Ni5AsTe2, As-site Bi in a sheet, site fraction 1/4 by MS-PBEl (remark: doubtful: it includes the strain energy of another functional's geometry) -> substitution energy 0.9 eV
SiO2 (silicon dioxide) (P6322), Si-site Cr, site fraction 1/12 by HSE -> substitution energy 3.9 eV
Cd3ZnS3Te (P1), Cd-site In (site 2 of 6), site fraction 1/12 by r2SCAN+rVV10 (remark: doubtful: it includes the strain energy of another functional's geometry) -> substitution energy 1.0 eV
UReB3 (P63/mmc), U-site Y, site fraction 1/6 by PET-OMat-S (machine-learned potential) -> substitution energy 0.4 eV